DFT-r2SCAN predicts that vanadium (V, which isn't a vacancy) on Zr's site in monoclinic ZrO2 (P21/c) (net spin 0 μB at charge +1 and 1 μB at charge 0) (remark: from an extrapolated curve; such barriers missed their lab check, and real ones can be far lower) has a classical barrier for electron capture at charge state +1 (configuration-coordinate diagram) of 0.63 eV.
DFT-r2SCAN gives a B-for-Ga substitution complexed with a Fe-for-Ga substitution (B_Ga–Fe_Ga) in hexagonal GaN (overall spin moment 5 μB when the defect charge is 0, 4 μB when it is -1) (remark: such barriers missed their lab check, and real ones can be far lower) a classical barrier for electron capture at charge state 0 (configuration-coordinate diagram) of 0.10 eV, an activation barrier for capture of an electron at charge 0, Marcus model of 0.10 eV, a classical hole trapping barrier from configuration-coordinate potential energy curves, defect charge -1 before capture of 1.90 eV and an activation barrier for capture of a hole at charge -1, Marcus model of 1.82 eV.
DFT-r2SCAN gives an Al-for-Ga substitution complexed with a Ga vacancy defect (Al_Ga–v_Ga) in InGaZnO4 (P2/m, monoclinic) (ordered cations, spin moment of 1 μB in the 0 charge state and 0 μB in the -1 charge state) (remark: the spin is unsure; one charge is never the lowest (negative U); the carrier changes its orbital on the way; from an extrapolated curve; such barriers missed their lab check, and real ones can be far lower) a classical hole trapping barrier from configuration-coordinate potential energy curves, defect charge -1 before capture of 0.00 eV.
DFT-HSE06 predicts that N on C's site next to O on C's site in 4H-SiC (P63mc) (on the hexagonal site of C and the hexagonal site of C, net spin 0 μB at charge +3 and 1 μB at charge +2) (remark: the pair isn't bound at some charges; such barriers missed their lab check, and real ones can be far lower) has a classical hole trapping barrier from configuration-coordinate potential energy curves, defect charge +2 before capture of 0.18 eV.
DFT-r2SCAN gives an As-for-Si substitution complexed with a C-for-O substitution (As_Si–C_O) in low quartz (SiO2) (overall spin moment 1 μB when the defect charge is 0, 0 μB when it is -1) (remark: it has rearranged away from the named sites; from an extrapolated curve; such barriers missed their lab check, and real ones can be far lower) a classical hole trapping barrier from configuration-coordinate potential energy curves, defect charge -1 before capture of 2.49 eV.
DD-r2SCAN predicts that a Si-for-Hf substitution complexed with a W-for-Hf substitution (Si_Hf–W_Hf) in monoclinic HfO2 (M_tot = 2 μ_B at q = -2, M_tot = 1 μ_B at q = -3, metastable state at q = -2) (remark: the pair isn't bound at some charges; such barriers missed their lab check, and real ones can be far lower) has a classical barrier for electron capture at charge state -2 (configuration-coordinate diagram) of 0.01 eV and an activation barrier for capture of an electron at charge -2, Marcus model of 0.01 eV.
DFT-r2SCAN gives a Cu interstitial (Cu_i) in alpha-Al2O3 (M_tot = 1 μ_B at q = 0, M_tot = 0 μ_B at q = -1, metastable state at q = -1) (remark: one charge is never the lowest (negative U); from an extrapolated curve; such barriers missed their lab check, and real ones can be far lower) a classical barrier for electron capture at charge state 0 (configuration-coordinate diagram) of 0.08 eV and an activation barrier for capture of an electron at charge 0, Marcus model of 0.13 eV.
DFT-r2SCAN predicts that substitutional Au complexed with substitutional Bi (Au_Si–Bi_Si) in diamond cubic Si (overall spin moment 0 μB when the defect charge is 0, 1 μB when it is -1) (remark: the spin is unsure; from an extrapolated curve; such barriers missed their lab check, and real ones can be far lower) has a classical hole trapping barrier from configuration-coordinate potential energy curves, defect charge -1 before capture of 0.42 eV.